Computed values

When neutral interstitial fluorine in rhombohedral platinum nickel fluoride PtNiF₂ [R3̄m] (supercell size: 36 atoms) is calculated with HSE06, the net spin magnetic moment per cell is 21 μB and the highest spin moment of any atom is 1.758 μB.